Computed values

hexagonal La$_5$Bi$_3$I (space group P6$_3$/mcm) by PBE -> net magnetic moment μ 0.00 μB per atom
monoclinic K$_2$FeCl$_5$ (space group C2/c) by r2SCAN+rVV10 -> net magnetic moment μ 0.00 μB per atom
cubic rubidium hexafluoroarsenate(V) (space group Fm-3m) by r2SCAN+rVV10 -> net magnetic moment μ 0.00 μB per atom
orthorhombic EuPtAlSn (space group Cmc2$_1$) by r2SCAN -> ΔE$_f$ -0.89 eV atom⁻¹